Calculated properties

When a free-standing ZrO2 slab (parent phase: polar orthorhombic Pca21, orientation: (101), cation layers: 8) (polar axis [001], adsorbed species: OH⁻ (positive face) and H⁺ (negative face), 2 each per 37 Å²) is calculated with r2SCAN+rVV10 (remark: not checked against measurements; it may have no barrier to the lower form; only metastable), the mean cation q_Bader (cation layer 1 from the +P face) is 2.63 e, the mean cation q_Bader (cation layer 2 from the +P face) is 2.67 e, the mean cation q_Bader (cation layer 3 from the +P face) is 2.68 e, the mean cation q_Bader (cation layer 4 from the +P face) is 2.68 e, the mean cation q_Bader (cation layer 5 from the +P face) is 2.68 e and the mean cation q_Bader (cation layer 6 from the +P face) is 2.68 e.